Simulation summary

formula & symmetry & functional & result \\
\hline
MnPdPt4As & P4/mmm & r2SCAN & V_zz(Mn) -0.74 ×10²¹ V/m²; η_Q(Mn) 0.00; magnitude of the Mn quadrupole coupling constant 5.92 MHz; highest nuclear quadrupole resonance frequency of manganese 1.78 MHz; V_zz(As) 2.65 ×10²¹ V/m²; η_Q(As) 0.00 \\
RbSb2(C2O4)F5 & P2_12_12_1 & r2SCAN shifted to the HSE06 gap & threshold energy for direct absorption of 1 per micrometer 4.96 eV; calculated absorption onset relative to the band gap 0.35 eV; threshold energy for direct absorption of 10 per micrometer 5.95 eV; optical absorption coefficient for vertical transitions at a wavelength of 589 nm 0.00 per μm; η_max of an ideal 0.5 μm thick solar cell (direct transitions only) 0.0 % \\
LiSH·H2O & C2/m & r2SCAN+rVV10 & second-order elastic constant C11 33.0 GPa; second-order elastic constant C12 21.5 GPa; second-order elastic constant C13 13.3 GPa; second-order elastic constant C22 34.7 GPa; second-order elastic constant C23 15.7 GPa; second-order elastic constant C33 51.7 GPa \\
NbNi12Al3 & P4/mmm & r2SCAN & average net Bader charge per Nb atom 1.28 e; average net Bader charge per Ni atom -0.61 e; average net Bader charge per Al atom 2.01 e \\
PtP2O7 & P-1 & r2SCAN & second-order elastic constant C11 156 GPa; second-order elastic constant C12 60.1 GPa; second-order elastic constant C13 77.2 GPa; second-order elastic constant C22 115 GPa; second-order elastic constant C23 73.3 GPa; second-order elastic constant C33 127 GPa \\
ZnCoGeO4 & P4_122 & r2SCAN+U & Zn 3d orbital occupancy per atom 9.9; Zn 3d-band center vs. VBM (occupied states) -5.04 eV; Co 3d orbital occupancy per atom 7.2; Co 3d-band center vs. VBM (occupied states) -2.33 eV; Ge 4s orbital occupancy per atom 0.6; Ge 4s-band center vs. VBM (occupied states) -8.42 eV \\
MnTi2SbO8 & Cmmm & r2SCAN+U & Sb 5p orbital occupancy per atom 1.0; Sb 5p-band center vs. VBM (occupied states) -5.88 eV; O 2p orbital occupancy per atom 5.0; O 2p-band center vs. VBM (occupied states) -3.60 eV \\
Nb2VO6 & P4_2/mnm & r2SCAN+U & magnetic moment per atom 0.00 μ_B/atom \\
C12H10Li2N4O10 & P21/m & r2SCAN+rVV10 & H 1s orbital occupancy per atom 0.5; H 1s-band center vs. VBM (occupied states) -6.49 eV \\
Na9U3Si4O20F2 & P2/m & r2SCAN+U & electron DOS effective mass 37 m0; effective density of states for electrons at room temperature 5.6e+21 per cm³; separation between the lowest conduction band and the next one of the same spin 0.00 eV; energy distance to the bottom of the conduction band of opposite spin 0.00 eV; m_h* (DOS) 18 m0; VB effective density of states at room temperature 1.9e+21 per cm³ \\
ScCu5Zn2 & P4/mmm & r2SCAN & 400–700 nm absorption cross section per volume of a sphere in water in the small-particle limit 21 μm²/μm³; 700–1350 nm absorption cross section per volume of a sphere in water in the small-particle limit 4.4 μm²/μm³ \\
Tl4Sb2S5 & Cm & r2SCAN+rVV10 & electron effective mass 0.58 m0 \\